Simulation summary

orthorhombic Mg-Sn-Bi compound Mg$_6$Sn$_5$Bi (#71)
functional: DFT (PBEsol)
frequency of the lowest Γ-point optical mode (negative values denote imaginary frequencies): 37.45 cm^-1

monoclinic ordered MoS$_{0.5}$Se$_{0.5}$Te (#8)
functional: PET-MAD-S 1.6+D3(BJ) (machine-learned potential)
frequency of the lowest Γ-point optical mode (negative values denote imaginary frequencies): 89.80 cm^-1

Rb2AgCoCl6 (P-3m1)
functional: DFT (PBEsol)
frequency of the lowest Γ-point optical mode (negative values denote imaginary frequencies): 46.48 cm^-1

rhombohedral As1 Sn2 Te1 (#166)
functional: MACE-MPA-0 (machine-learned potential)
frequency of the lowest Γ-point optical mode (negative values denote imaginary frequencies): 36.00 cm^-1

tetragonal Ca-Mg-Y compound CaMg$_2$Y$_3$ (#123)
functional: DFT (PBEsol)
frequency of the lowest Γ-point optical mode (negative values denote imaginary frequencies): 74.70 cm^-1

Ti5ZnGa2 (I4/mmm)
functional: MACE-MPA-0 (machine-learned potential)
frequency of the lowest Γ-point optical mode (negative values denote imaginary frequencies): 114.6 cm^-1

Ag3ZnIn8 (Pm-3m)
functional: DFT (PBEsol)
frequency of the lowest Γ-point optical mode (negative values denote imaginary frequencies): 53.11 cm^-1

rhombohedral Mn-Fe-Co compound Mn$_2$Fe$_2$Co (#160)
functional: SevenNet-l3i5 (machine-learned potential)
frequency of the lowest Γ-point optical mode (negative values denote imaginary frequencies): 85.63 cm^-1

TaNb4Mn5 (P4/mmm)
functional: DFT (PBEsol)
frequency of the lowest Γ-point optical mode (negative values denote imaginary frequencies): 53.91 cm^-1

MgV2Se4 (C2/m)
functional: PET-OMat-S (machine-learned potential)
frequency of the lowest Γ-point optical mode (negative values denote imaginary frequencies): 100.2 cm^-1

monoclinic strontium indium arsenide (Sr$_3$In$_2$As$_4$) (#12)
functional: DFT (PBEsol)
frequency of the lowest Γ-point optical mode (negative values denote imaginary frequencies): 54.80 cm^-1

tetragonal iron aluminum silicide (Fe$_5$AlSi$_4$) (#123)
functional: MACE-MPA-0 (machine-learned potential)
frequency of the lowest Γ-point optical mode (negative values denote imaginary frequencies): 107.2 cm^-1

tetragonal zirconium cobalt phosphide (ZrCo$_2$P$_2$) (#139)
functional: DFT (PBEsol)
frequency of the lowest Γ-point optical mode (negative values denote imaginary frequencies): 155.4 cm^-1

cubic magnesium rhodium antimonide (MgRhSb) (#216)
functional: DFT (PBEsol)
frequency of the lowest Γ-point optical mode (negative values denote imaginary frequencies): 171.2 cm^-1

SrMgAuAg (R3m)
functional: DFT (PBEsol)
frequency of the lowest Γ-point optical mode (negative values denote imaginary frequencies): 79.69 cm^-1

hexagonal Bi1 C2 In1 Nb4 (#187)
functional: MACE-MPA-0 (machine-learned potential)
frequency of the lowest Γ-point optical mode (negative values denote imaginary frequencies): 41.07 cm^-1

rhombohedral cesium thallium oxide (CsTlO$_2$) (#166)
functional: MACE-MPA-0+D3(BJ) (machine-learned potential)
frequency of the lowest Γ-point optical mode (negative values denote imaginary frequencies): 53.39 cm^-1

rhombohedral Ca1 H1 Sb1 Zn1 (#166)
functional: DFT (PBEsol)
frequency of the lowest Γ-point optical mode (negative values denote imaginary frequencies): 61.38 cm^-1

rhombohedral Hf6 N1 O1 (#148)
functional: DFT (PBEsol)
frequency of the lowest Γ-point optical mode (negative values denote imaginary frequencies): 90.16 cm^-1

tetragonal Ti-Rh-Pt-Au compound TiRhPtAu (#119)
functional: PET-MAD-S 1.6 (machine-learned potential)
frequency of the lowest Γ-point optical mode (negative values denote imaginary frequencies): 125.7 cm^-1

inverse Heusler Mn$_2$FeGa (#216)
functional: DFT (PBEsol)
remark: doubtful
frequency of the lowest Γ-point optical mode (negative values denote imaginary frequencies): 196.8 cm^-1

monoclinic ordered Sn$_{0.6}$Ge$_{0.4}$SSe (#8)
functional: SevenNet-l3i5+D3(BJ) (machine-learned potential)
frequency of the lowest Γ-point optical mode (negative values denote imaginary frequencies): 33.75 cm^-1

tetragonal W-Ru-Zn compound WRu$_2$Zn (#123)
functional: DFT (PBEsol)
frequency of the lowest Γ-point optical mode (negative values denote imaginary frequencies): 113.1 cm^-1

cubic Sc-Ru-Ni-Zn compound ScRuNiZn (#216)
functional: SevenNet-0 (machine-learned potential)
frequency of the lowest Γ-point optical mode (negative values denote imaginary frequencies): 92.00 cm^-1